| compound | space group | case | method | remark | result |
|---|---|---|---|---|---|
| CaMg3GeN4 | Cm | O at the N position, Wyckoff site 2a, x = 0.73, y = 0, z = 0.33 | r2SCAN with HSE06 band edges | further charges may be stable | charge-state transition level (+/-) under the CBM 0.12 eV |
| BaPtAgBi2 | P4/nmm | - | r2SCAN+rVV10 | - | electric field gradient (EFG) Vzz at platinum nuclei -7.79 ×10²¹ V/m²; asymmetry parameter of the electric field gradient at Pt 0.00 |
| Y3Ir2AuZn3 | P-62m | 197Au Mössbauer resonance | DFT (r2SCAN) | - | Au Mössbauer ΔEQ 1.32 mm/s; electric field gradient (EFG) Vzz at gold nuclei 12.5 ×10²¹ V/m²; asymmetry parameter of the electric field gradient at Au 0.00 |
| ScTi2S4 | C2/m | - | DFT (r2SCAN) | With all its spins parallel, the crystal lies 7.3 meV per spin above this order in r2SCAN, which is far less than in the model. So its spins don't follow the model, and none of these values can be relied on | Curie-Weiss temperature θCW -50 K |
| BaIrTeO6 | P312 | - | DFT (r2SCAN) | - | electric field gradient (EFG) Vzz at iridium nuclei -31.0 ×10²¹ V/m²; asymmetry parameter of the electric field gradient at Ir 0.44 |
| La5IrSe4 | I4/mmm | 193Ir Mössbauer resonance | r2SCAN+rVV10 | - | Ir Mössbauer ΔEQ 6.57 mm/s; electric field gradient (EFG) Vzz at iridium nuclei 42.6 ×10²¹ V/m²; asymmetry parameter of the electric field gradient at Ir 0.00 |
| BaSmFe2O5 | P4/mmm | - | r2SCAN+U shifted to the HSE06 gap | - | long-wavelength refractive index 2.56; high-frequency dielectric constant 6.76; index of refraction at 589 nm 1.86; Δn(λ → ∞) 0.939; optical anisotropy Δn (589 nm) 1.470; direct absorption onset at α = 1 μm⁻¹ 1.65 eV |
| 4H-SnS2 | - | Nb at the Sn position | hybrid DFT (HSE06) | - | charge-state transition level (0/-) referenced to the VBM 1.84 eV; charge-state transition level (0/-) under the CBM 0.31 eV |
| CrIr8 | I4/mmm | - | DFT (r2SCAN) | - | mean spins by Hirshfeld partitioning (Cr) 1.99 μB |
| Ba2Ag4Ga3Ge | P-4m2 | - | DFT (r2SCAN) | - | stiffness coefficient c12 23.7 GPa; stiffness coefficient c44 13.4 GPa |
| BaMg2Sn2 | P4/nmm | holes | HSE06+SOC | - | S (900 K, doping 1e+18 cm⁻³) -2 uV/K; S (900 K, doping 1e+19 cm⁻³) -2 uV/K; S (900 K, doping 1e+20 cm⁻³) -3 uV/K; S (900 K, doping 1e+21 cm⁻³) -21 uV/K |
| Al0.8Si0.2O1.6 on a 4H-SiC substrate | - | - | DFT (r2SCAN) | a learned potential made the glass | insulator density 2.727 g/cm³; insulator ε∞ 2.516 |
| trigonal Sb2Te(0001) on a monoclinic Bi2O3(010) substrate | - | - | r2SCAN+rVV10 with HSE06 band edges | this method failed a lab check: a barrier's change between two metals on one substrate | electron barrier height 0.58 eV |
| CeYCu2O2Se2 | P4mm | - | DFT (r2SCAN) | - | Cu 3d orbital occupancy per atom 9.8; occupied Cu 3d band center relative to the valence band maximum -3.14 eV; O 2p orbital occupancy per atom 4.8; occupied O 2p band center relative to the valence band maximum -5.02 eV; Se 4p orbital occupancy per atom 4.9; occupied Se 4p band center relative to the valence band maximum -4.69 eV |
| Ca2SnS4 | Pnma | free holes | HSE06+SOC | - | peak τ-scaled power factor σS²/τ at room temperature under the constraint abs(S) ≥ 100 μV K⁻¹ 7.8 ×10¹⁰ W/(m K² s) |
| MnIr3Al4 | Pmmm | - | DFT (r2SCAN) | - | lowest plasmon frequency 21.40 eV; width of the hyperbolic region 0.00 eV |
| Cs4Ce3YS8 | R-3m | - | r2SCAN+rVV10 shifted to the HSE06 gap | - | long-wavelength refractive index 2.01; high-frequency dielectric constant 4.05; index of refraction at 589 nm 2.07; Δn(λ → ∞) 0.061; optical anisotropy Δn (589 nm) 0.072; V-number 23 |
| Ni2IrGa3 | P4/mmm | - | DFT (r2SCAN) | - | electric field gradient (EFG) Vzz at iridium nuclei 4.66 ×10²¹ V/m²; asymmetry parameter of the electric field gradient at Ir 0.00 |
| MgO | P63/mmc | mobile electrons | HSE06+SOC | - | S (300 K, doping 1e+18 cm⁻³) -379 uV/K; S (300 K, doping 1e+19 cm⁻³) -192 uV/K; S (300 K, doping 1e+20 cm⁻³) -61 uV/K |
| Cu2Au2Sn | P4/mbm | - | DFT (r2SCAN) | - | size of the Au NMR quadrupolar coupling CQ 162 MHz; frequency of the uppermost Au NQR line 81.9 MHz |
| Ta6FeRu | I4/mmm | - | r2SCAN+SOC | - | magnetocrystalline anisotropy K -1.31 MJ/m³; magnetic anisotropy ΔE -1.1 meV per magnetic atom |
| Fr2AuAs | Cmcm | 197Au Mössbauer resonance | r2SCAN+rVV10 | - | Au Mössbauer ΔEQ -5.75 mm/s; electric field gradient (EFG) Vzz at gold nuclei -54.1 ×10²¹ V/m²; asymmetry parameter of the electric field gradient at Au 0.11 |
| VCoNi2 | P4/mmm | - | DFT (r2SCAN) | - | magnon stiffness 6850 meV Å²; exchange stiffness parameter 7.0 pJ/m |
| KAuI6 | P-1 | 197Au Mössbauer resonance | r2SCAN+rVV10 | - | Au Mössbauer ΔEQ 1.47 mm/s; electric field gradient (EFG) Vzz at gold nuclei 13.4 ×10²¹ V/m²; asymmetry parameter of the electric field gradient at Au 0.49 |
| BaAu2Se2 | I41/amd | - | r2SCAN+rVV10 | - | size of the Au NMR quadrupolar coupling CQ 590 MHz; frequency of the uppermost Au NQR line 298 MHz |
| CsCr4VSe8 | P-1 | - | DFT (r2SCAN) | - | theoretical band gap 0.30 eV |
| La6AuAs5 | C2/m | - | r2SCAN+rVV10 | - | electric field gradient (EFG) Vzz at gold nuclei -3.84 ×10²¹ V/m²; asymmetry parameter of the electric field gradient at Au 0.72; size of the Au NMR quadrupolar coupling CQ 50.7 MHz; frequency of the uppermost Au NQR line 27.5 MHz |
| Mo2OsB2 | Pnnm | 189Os Mössbauer resonance | DFT (r2SCAN) | - | Os IS (vs. 189Ir source) -0.23 mm/s; Mössbauer quadrupole coupling of osmium 12.48 mm/s; electric field gradient (EFG) Vzz at osmium nuclei 17.5 ×10²¹ V/m²; asymmetry parameter of the electric field gradient at Os 0.66 |
| CoRh2Ir2 | Immm | 193Ir Mössbauer spectrum | DFT (r2SCAN) | - | Ir Mössbauer ΔEQ -0.99 mm/s; electric field gradient (EFG) Vzz at iridium nuclei -6.17 ×10²¹ V/m²; asymmetry parameter of the electric field gradient at Ir 0.48 |
| TeO3 | C2/m | - | r2SCAN+rVV10 | - | r.m.s. amplitude of vibration of tellurium parallel to the a axis at 298 K 0.065 angstrom; √⟨u_b²⟩ of Te at 298 K 0.065 angstrom; u_rms of Te along c at 298 K 0.096 angstrom; r.m.s. amplitude of vibration of oxygen parallel to the a axis at 298 K 0.088 angstrom; √⟨u_b²⟩ of O at 298 K 0.088 angstrom; u_rms of O along c at 298 K 0.103 angstrom |
| MgFeRh2C | P4/mmm | - | r2SCAN+SOC | - | Fe orbital magnetic moment (spin quantization axis along c) 0.074 μB; m_orb(Fe) for M ∥ a 0.024 μB |
| Cu2PaF8 | I-42m | - | hybrid DFT (HSE06) | - | highest Cu on-site moment magnitude within atom-centered spheres 0.48 μB |